According to r2SCAN, BaBrClH [Pm, no. 6] has a theoretical density of 3.876 g/cm^3, a mean nearest-neighbor separation of 2.513 Å, a unit-cell edge length a of 5.329 Å, a lattice constant b of 5.379 Å, a cell parameter along the c axis of 7.585 Å and a lattice parameter β (conventional cell) of 90.76 degrees.
At the HSE06 level, Ge$_4$MgSe$_5$ [C2/m, no. 12] shows a theoretical density of 5.344 g/cm^3, a mean nearest-neighbor separation of 2.732 Å, a unit-cell edge length a of 13.15 Å, a lattice constant b of 3.968 Å, a cell parameter along the c axis of 9.708 Å and a lattice parameter β (conventional cell) of 119.4 degrees.
At the r2SCAN level, Al$_4$Bi$_3$Sb [P$\bar{4}$3m, no. 215] shows a theoretical density of 5.643 g/cm^3, a mean nearest-neighbor separation of 2.717 Å, a unit-cell edge length a of 6.317 Å and an average of the 4 shortest interatomic distances from the Al site of 2.735 Å.
At the r2SCAN level, TiV2C [Cmcm] shows a theoretical density of 5.865 g/cm^3, a mean nearest-neighbor separation of 2.217 Å, a unit-cell edge length a of 3.067 Å, a lattice constant b of 8.723 Å, a cell parameter along the c axis of 6.848 Å and an average of the 15 shortest interatomic distances from the Ti site of 2.734 Å.
According to HSE06, AuKO$_2$ [Cmcm, no. 63] has a theoretical density of 5.640 g/cm^3, a mean nearest-neighbor separation of 2.165 Å, a unit-cell edge length a of 4.407 Å, a lattice constant b of 12.00 Å, a cell parameter along the c axis of 5.971 Å and an average of the 6 shortest interatomic distances from the K site of 2.818 Å. As measured, AuKO2 (Pmmm) has a density of 7.06 g/cm³ (X-ray powder diffraction).
According to r2SCAN, Au$_3$SiY$_2$ [R$\bar{3}$m, no. 166] has a theoretical density of 11.10 g/cm^3, a mean nearest-neighbor separation of 2.842 Å, a unit-cell edge length a of 5.636 Å, a cell parameter along the c axis of 13.00 Å and an average of the 12 shortest interatomic distances from the Au site of 3.003 Å.
At the r2SCAN level, Ga2Te2S [Cc] shows a theoretical density of 4.670 g/cm^3, a mean nearest-neighbor separation of 2.435 Å, a unit-cell edge length a of 10.69 Å, a lattice constant b of 10.29 Å, a cell parameter along the c axis of 7.293 Å and a lattice parameter β (conventional cell) of 130.8 degrees.
At the r2SCAN level, TaZn2Al [P4/mmm] shows a theoretical density of 9.435 g/cm^3, a mean nearest-neighbor separation of 2.749 Å, a unit-cell edge length a of 3.888 Å, a cell parameter along the c axis of 3.943 Å and an average of the 12 shortest interatomic distances from the Ta site of 2.762 Å.
At the PBEsol level, Hf$_5$Zn [P$\bar{6}$2m, no. 189] shows a theoretical density of 13.06 g/cm^3, a mean nearest-neighbor separation of 3.009 Å, a unit-cell edge length a of 5.325 Å, a cell parameter along the c axis of 4.960 Å and an average of the 12 shortest interatomic distances from the Hf site of 3.066 Å.
At the r2SCAN level, AlPtZr [P6$_3$/mmc, no. 194] shows a theoretical density of 10.06 g/cm^3, a mean nearest-neighbor separation of 2.715 Å, a unit-cell edge length a of 4.506 Å, a cell parameter along the c axis of 5.883 Å and an average of the 14 shortest interatomic distances from the Zr site of 2.982 Å.
According to r2SCAN, Ag$_2$Cu [Fmmm, no. 69] (remark: doubtful: the cells may differ in a second way, such as a distortion that only some of them made, so their differences needn't come from the stated change) has a theoretical density of 10.06 g/cm^3, a mean nearest-neighbor separation of 2.679 Å and a mean bond length at the Cu site for 12-fold coordination of 2.742 Å.
According to r2SCAN, CuGeTi [P$\bar{6}$2m, no. 189] has a theoretical density of 7.090 g/cm^3, a mean nearest-neighbor separation of 2.498 Å, a unit-cell edge length a of 6.277 Å, a cell parameter along the c axis of 3.790 Å and an average of the 4 shortest interatomic distances from the Cu site of 2.429 Å.
At the HSE06 level, ordered K$_{0.5}$Li$_{2.5}$Bi [P3m1, no. 156] shows a theoretical density of 3.917 g/cm^3, a mean nearest-neighbor separation of 2.838 Å, a unit-cell edge length a of 4.825 Å, a cell parameter along the c axis of 10.34 Å and an average of the 11 shortest interatomic distances from the K site of 3.724 Å.
At the PBEsol level, tetragonal Cl6IrKRb2 [I4/m, no. 87] shows a theoretical density of 3.606 g/cm^3, a mean nearest-neighbor separation of 2.598 Å, a unit-cell edge length a of 7.293 Å, a cell parameter along the c axis of 10.65 Å and an average of the 6 shortest interatomic distances from the K site of 2.969 Å.
According to r2SCAN, BaCu$_2$Ni [R$\bar{3}$m, no. 166] has a theoretical density of 6.522 g/cm^3, a mean nearest-neighbor separation of 2.578 Å, a unit-cell edge length a of 4.180 Å, a cell parameter along the c axis of 16.31 Å and an average of the 14 shortest interatomic distances from the Ba site of 3.453 Å.
At the HSE06 level, BaCa3Te4 [P4/mmm] shows a theoretical density of 4.474 g/cm^3, a mean nearest-neighbor separation of 3.189 Å, a unit-cell edge length a of 4.669 Å, a cell parameter along the c axis of 13.07 Å and an average of the 6 shortest interatomic distances from the Te site of 3.291 Å.
At the r2SCAN level, CaAg3Si [I4mm] shows a theoretical density of 6.341 g/cm^3, a mean nearest-neighbor separation of 2.637 Å, a unit-cell edge length a of 4.304 Å, a cell parameter along the c axis of 11.08 Å and an average distance from the Ag site to its first coordination shell of 2.505 Å.
At the r2SCAN level, CaP$_2$Ru$_2$ [I4/mmm, no. 139] shows a theoretical density of 6.264 g/cm^3, a mean nearest-neighbor separation of 2.488 Å, a unit-cell edge length a of 4.046 Å, a cell parameter along the c axis of 9.851 Å and an average of the 16 shortest interatomic distances from the Ca site of 3.170 Å. Experiment gives CaP2Ru2 (I4/mmm) a = 4.046, c = 9.771 Å (ThCr2Si2 type).
According to r2SCAN, Al$_6$NiRh$_4$Ru [I4/mmm, no. 139] has a theoretical density of 7.821 g/cm^3, a mean nearest-neighbor separation of 2.555 Å, a unit-cell edge length a of 4.179 Å, a cell parameter along the c axis of 17.83 Å and an average of the 8 shortest interatomic distances from the Ru site of 2.542 Å.
At the r2SCAN level, Ga$_7$Pd [Fm$\bar{3}$m, no. 225] shows a theoretical density of 7.441 g/cm^3, a mean nearest-neighbor separation of 2.862 Å, a unit-cell edge length a of 8.096 Å and an average of the 12 shortest interatomic distances from the Ga site of 2.862 Å.
At the r2SCAN level, GeLi$_2$MgS$_3$Se [P1, no. 1] shows a theoretical density of 2.730 g/cm^3, a mean nearest-neighbor separation of 2.324 Å, a unit-cell edge length a of 5.686 Å, a lattice constant b of 5.729 Å, a cell parameter along the c axis of 6.663 Å and a mean bond length at the S site for 4-fold coordination of 2.398 Å.
At the HSE06 level, Cd$_5$OSe$_4$ [I$\bar{4}$m2, no. 119] shows a theoretical density of 5.770 g/cm^3, a mean nearest-neighbor separation of 2.534 Å, a unit-cell edge length a of 4.238 Å, a cell parameter along the c axis of 28.65 Å and an average of the 4 shortest interatomic distances from the Se site of 2.644 Å.
According to r2SCAN, HNaSn [P2$_1$/m, no. 11] has a theoretical density of 3.667 g/cm^3, a mean nearest-neighbor separation of 2.033 Å, a unit-cell edge length a of 5.013 Å, a lattice constant b of 4.489 Å, a cell parameter along the c axis of 6.181 Å and a lattice parameter β (conventional cell) of 111.7 degrees.
At the r2SCAN level, ordered SrTe$_{0.25}$Se$_{0.75}$ [R$\bar{3}$m, no. 166] shows a theoretical density of 4.569 g/cm^3, a mean nearest-neighbor separation of 3.174 Å, a unit-cell edge length a of 4.508 Å, a cell parameter along the c axis of 44.29 Å and an average of the 6 shortest interatomic distances from the Te site of 3.294 Å.